Computed values

YThB5 [P21/c]; PBEsol, at 300 K with vibrations; volume at 300 K with vibrations by PBEsol: 12.77 Å³ per atom